Simulation summary

* amorphous In-Ga-Zn oxide (In:Ga:Zn = 1:1:2), O atom (bonded to 2 In and 1 Ga; 3.49 Å from the defect) at interstitial H (charge -1; as H on metal; nearest metals Zn at 1.5 Å, In at 2.0 Å, In at 3.3 Å, Zn at 3.6 Å and In at 3.7 Å): r2SCAN (remark: such values missed their lab check; a learned potential made the glass; usually not the lowest form at this charge; includes a lasting rearrangement of the glass) ¹⁷O quadrupolar coupling constant C_Q 5.31 MHz, quadrupolar asymmetry parameter η_Q 0.35
* a-InGaZnO (In:Ga:Zn = 1:3:6), O atom (neighbours Ga at 1.84 Å (which has 4 O), Ga at 1.87 Å (4 O), In at 2.09 Å (5 O)), undefected host, quenched structure no. 2, broadening width 1 eV, energies corrected to reproduce the experimental peak in ZnO: r2SCAN with a full core hole (remark: not checked against measurements; a learned potential made the glass) X-ray absorption cross-section σ at O K-edge peak 1 of 3 0.98 Mb, O K-edge absorption cross section at the 2nd of 3 peaks 1.26 Mb, O K-edge XANES peak cross-section (peak 3 of 3) 0.35 Mb
* wurtzite-type GaN with boron substituted on 4.17% of the cation sites, (0001) film, biaxial strain ε = +2%, one Ga46B2N48 quasirandom cell, no domain walls: r2SCAN (remark: not checked against measurements) piezoelectric modulus e33 0.93 C/m2, piezoelectric modulus e31 -0.19 C/m2, piezoelectric modulus e15 -0.12 C/m2, piezoelectric stress constant e31,f of a clamped thin film -0.41 C/m2
* loss of neutral NCO from BCl2(NCO)⁻ to form BCl2⁻ in the gas phase: ωB97M-V//ωB97X-D3(BJ) (remark: not checked against measurements) 0 K dissociation energy 4.75 eV
* step in which adsorbed CH3CCH and adsorbed O react to give adsorbed CH2CCH and adsorbed OH on Mo(110): harmonic transition-state theory on r2SCAN+rVV10//rev-vdW-DF2 (remark: the same calculation in rev-vdW-DF2 missed its lab check on barriers) log10 of the forward rate constant in s⁻¹ at 200 °C, per site at unit coverages -5.1, log10 of the forward rate constant in s⁻¹ at 300 °C, per site at unit coverages -2.0, log10 of the forward rate constant in s⁻¹ at 400 °C, per site at unit coverages 0.2, log10 of the reverse rate constant in s⁻¹ at 300 °C, per site at unit coverages 9.0
* gaseous WCl4(NH2)⁻, triplet, anion of: amidotetrachlorotungsten: B2GP-PLYP-D3(BJ)//ωB97X-D3(BJ) (remark: the singlet is spin-contaminated, so the true gap is probably about twice this) electronic energy difference (singlet minus triplet) 0.34 eV
* a shorted capacitor of polar (Pca21) Hf0.5Zr0.5O2 (001) between Pt(111) electrodes, 8 cation planes thick, ordered alloy, fcc Pt strained to fit the film, abrupt single-domain model, polarization counted from cubic fluorite, polarized from bottom to top, with one O moved from the film's outermost layer into the electrode at the bottom interface, one per 53 Å², neutral cell: r2SCAN+rVV10 (remark: not checked against measurements; the electrode is strained by up to 5.7%; an electrode reconstructed) electrons transferred from defect to bottom-electrode atoms (Bader) 0.07, defect-to-top-electrode electron transfer (Bader, electrode atoms only) 0.02, Bader charge of the moved O -0.80 e, depth of the moved O past the electrode's first metal plane 1.85 Å
* α-quartz SiO2(0001) with a silanol number of 9.7 OH/nm² (all geminal), etch step (*O)SiCl3 + HCl(g) + H2O(g) → *OH + H2O(g) + SiCl4(g) (HCl breaking the last Si-O back bond, with H2O as the proton's relay; once the site has reacted with 1 HCl), in-plane cell area of 1.44 nm²: HSE06-D3(BJ)//r2SCAN+rVV10 with a CCSD(T) cluster correction (remark: r2SCAN+rVV10 missed its lab check on barriers) TS energy relative to isolated reactants 0.57 eV, reverse barrier from an intermediate 1.89 eV, overall E_a (max. rise from any state to a later one, incl. desorption) 1.50 eV
* C2H4 on Ru(0001): detailed balance with unit sticking on r2SCAN+rVV10//rev-vdW-DF2 (remark: the same calculation in rev-vdW-DF2 missed its lab check on binding energies) log₁₀ of the desorption rate coefficient in s⁻¹ at 200 °C -1.4, log₁₀ of the desorption rate coefficient in s⁻¹ at 300 °C 1.7, log₁₀ of the desorption rate coefficient in s⁻¹ at 400 °C 3.9
* fluorine-passivated α-Al2O3(0001) with 15.3 fluorine atoms per nm², ligand transfer F* + BCl3 → Cl* + BFCl2, which hands Cl to a top Al atom (originally bonded to 3 O and 3 F), cell area 1.37 nm²: ωB97M-V//r2SCAN+rVV10 (remark: not checked against measurements) adsorption energy before reaction (negative if bound) -0.32 eV, ΔE_r between separated reactants and separated products, surface in its lowest-lying structure found 0.45 eV
* underdense amorphous InGaZnO4 of density 5.53 g/cm³, O atom (bonded to 1 In, 1 Ga and 1 Zn; 2.51 Å from the defect) at an O vacancy holding one H (charge -1; as H on metal; the missing O was bonded to 1 Ga and 2 Zn; nearest metals Zn at 1.8 Å, Zn at 2.5 Å, Ga at 2.7 Å, Zn at 3.4 Å and Ga at 3.8 Å): LAK on r2SCAN geometries (remark: such values missed their lab check; a learned potential made the glass; metals trap two of the electrons, and in HSE06 such forms are almost never as stable as charge +1) ¹⁷O quadrupolar coupling constant C_Q 5.20 MHz
* SiI3CH3(a) → SiI2CH3(a) + I(a) on the Si-terminated (112) face of the tetragonal polymorph of MoSi2: r2SCAN+rVV10//rev-vdW-DF2 (remark: the same calculation in rev-vdW-DF2 missed its lab check) activation energy (E_a) relative to the adsorbed reactant state 0.47 eV, energy of the activated complex relative to the reactant in the gas phase -0.32 eV